Simulation summary

r2SCAN+SOC predicts that Nb9Ni2Pt16 in C2/m (far configuration) has a DOS near E_F (about ±0.4 eV) of 0.576 states/eV per atom.
DFT-PBEsol predicts that a neutral vacancy on the magnesium sublattice (V(Mg)) (site 2 of 5) in CaMg14Zr in P4/mmm (32-atom simulation cell) has a DOS near E_F (about ±0.4 eV) of 0.612 states/eV per atom.
MGGAC gives antimony substituting for tantalum (Sb(Ta)) in TaSnS4 in P21/m (1-in-4 replacement) a DOS near E_F (about ±0.4 eV) of 0.244 states/eV per atom.
MS-B86bl gives CoPtCu2 in P4mm a DOS near E_F (about ±0.4 eV) of 0.583 states/eV per atom, a spin polarisation of the electronic states near the Fermi level of -29.27 % and a maximum atom-resolved spin moment of 1.903 Bohr magnetons.
BLYP gives chlorine substituting for sulfur (Cl(S)) (next to 4 Ba and 2 La) in Ba5La3S8 in R-3m (1-in-16 replacement) a DOS near E_F (about ±0.4 eV) of 0.415 states/eV per atom.
DFT-r2SCAN gives neutral gallium on the copper site (Ga(Cu)) in TaCuGaAl in Pmmm (32-atom simulation cell) a DOS near E_F (about ±0.4 eV) of 0.250 states/eV per atom.
DFT (LDA) predicts that tellurium substituting for selenium (Te(Se)) (2-fold site) in a sheet of WSnS2Se2 (x_Te = 25%) has a DOS near E_F (about ±0.4 eV) of 0.428 states/eV per atom.
HISS predicts that a neutral oxygen interstitial defect (O(i)) in Ta3Si2 in P4/mbm (30-atom simulation cell) has a DOS near E_F (about ±0.4 eV) of 0.386 states/eV per atom.
HISS predicts that Co2AgCu3 in P3m1 (remark: doubtful: the cells may be in different spin or electronic states, so their differences needn't come from the stated change) has a DOS near E_F (about ±0.4 eV) of 0.257 states/eV per atom, a spin polarisation of the electronic states near the Fermi level of -13.84 % and a maximum atom-resolved spin moment of 2.183 Bohr magnetons.
r2SCAN+SOC predicts that platinum substituting for gold (Pt(Au)) in Ca2AuCu3Ge4 in P-4m2 (1-in-4 replacement) has a DOS near E_F (about ±0.4 eV) of 0.359 states/eV per atom.
vdW-DF2 predicts that Cu substituting for Ag in Zr3Ag in Pm-3n (1 in 8) has a DOS near E_F (about ±0.4 eV) of 1.202 states/eV per atom.
r2SCAN+SOC predicts that ZrPtAl in P-62c has a DOS near E_F (about ±0.4 eV) of 0.427 states/eV per atom.
MS-B86bl predicts that silver substituting for palladium (Ag(Pd)) in Rh7Pd in Fm-3m (1-in-4 replacement) has a DOS near E_F (about ±0.4 eV) of 1.453 states/eV per atom.
TM gives MgYGe in I4/mmm a DOS near E_F (about ±0.4 eV) of 0.352 states/eV per atom.
vdW-DF2 gives ScHfSb in P4/nmm a DOS near E_F (about ±0.4 eV) of 0.883 states/eV per atom.
DFT-PBEsol predicts that a neutral vacancy on the iron sublattice (V(Fe)) in FePt3 in I4/mmm (32-atom simulation cell) has a DOS near E_F (about ±0.4 eV) of 1.116 states/eV per atom, a spin polarisation of the electronic states near the Fermi level of -11.15 %, a total spin magnetic moment of the cell of 25.87 Bohr magnetons and a maximum atom-resolved spin moment of 3.079 Bohr magnetons.
DFT-HSE06 gives iron substituting for nickel (Fe(Ni)) in La2Ni2Ga in P4/mbm (1-in-12 replacement) a DOS near E_F (about ±0.4 eV) of 0.536 states/eV per atom.
DFT (LDA) gives PtPd3Te5Se3 in P1 a DOS near E_F (about ±0.4 eV) of 0.447 states/eV per atom.
DFT-r2SCAN predicts that a neutral oxygen interstitial defect (O(i)) in IrRh8 in I4/mmm (27-atom simulation cell) has a DOS near E_F (about ±0.4 eV) of 1.212 states/eV per atom.
DFT-PBEsol predicts that C substituting for N in Fe7InN2 in Fm-3m (1 in 8) has a DOS near E_F (about ±0.4 eV) of 1.161 states/eV per atom, a spin polarisation of the electronic states near the Fermi level of -23.25 %, a total spin magnetic moment of the cell of 44.35 Bohr magnetons and a maximum atom-resolved spin moment of 3.033 Bohr magnetons.
LAK gives Ti5Sn3 in P63/mcm a DOS near E_F (about ±0.4 eV) of 0.781 states/eV per atom.
DFT-r2SCAN predicts that gallium substituting for cobalt (Ga(Co)) in MnCoPtZn in F-43m (1-in-8 replacement) has a DOS near E_F (about ±0.4 eV) of 0.515 states/eV per atom, a spin polarisation of the electronic states near the Fermi level of -26.14 % and a maximum atom-resolved spin moment of 3.705 Bohr magnetons.
DFT-r2SCAN gives Pt substituting for Rh (site 1 of 3) in Ru4Rh3Co5 in P3m1 (8.33% Pt) a DOS near E_F (about ±0.4 eV) of 1.037 states/eV per atom, a spin polarisation of the electronic states near the Fermi level of -10.43 %, a total spin magnetic moment of the cell of 42.1 Bohr magnetons and a maximum atom-resolved spin moment of 2.087 Bohr magnetons.
HISS gives TiRhPtAu in I-4m2 a DOS near E_F (about ±0.4 eV) of 0.328 states/eV per atom.
DFT-PBEsol predicts that Ca substituting for K in CsKIn2Pb2 in P4mm (1 in 4) (remark: doubtful) has a DOS near E_F (about ±0.4 eV) of 0.228 states/eV per atom.
rev-vdW-DF2 gives MAX-phase Ti2AlN a DOS near E_F (about ±0.4 eV) of 0.451 states/eV per atom.
DFT-HSE06 predicts that Y4CuIn in P21/m has a DOS near E_F (about ±0.4 eV) of 0.635 states/eV per atom.
DFT-HSE06 predicts that a neutral Bi-on-Sr antisite (next to 6 Te) in Sr4BiTe3 in Pm-3m (32-atom cell) has a DOS near E_F (about ±0.4 eV) of 0.432 states/eV per atom.
DFT-r2SCAN gives nickel substituting for palladium (Ni(Pd)) in YPt5Pd2 in Pbam (1-in-8 replacement) a DOS near E_F (about ±0.4 eV) of 0.912 states/eV per atom, a spin polarisation of the electronic states near the Fermi level of -7.67 %, a total spin magnetic moment of the cell of 2.252 Bohr magnetons and a maximum atom-resolved spin moment of 1.098 Bohr magnetons.
r2SCAN+SOC gives TaWS4 in R3m a DOS near E_F (about ±0.4 eV) of 0.320 states/eV per atom.
LAK gives Ta2MoAl8Ni in P3m1 a DOS near E_F (about ±0.4 eV) of 0.285 states/eV per atom.
DFT-r2SCAN gives gold substituting for nickel (Au(Ni)) in L12 Ni3Fe (1-in-24 replacement) a DOS near E_F (about ±0.4 eV) of 0.636 states/eV per atom, a spin polarisation of the electronic states near the Fermi level of -58.14 %, a total spin magnetic moment of the cell of 41.65 Bohr magnetons and a maximum atom-resolved spin moment of 3.234 Bohr magnetons.